Crystal; Space group; Theory; Remark; Result
Sn2CdBeAs4; I-4; DFT (r2SCAN); -; "a-axis lattice constant 5.842 Å; unit-cell parameter c 11.78 Å; theoretical density 5.440 g/cm3; mean NN distance 2.420 Å"
SrSnZnSb2; Cmc21; DFT-PBEsol; doubtful: the k-mesh, or the interpolation on it, may be too coarse; "a-axis lattice constant 4.846 Å; b-axis length 16.61 Å; unit-cell parameter c 6.977 Å"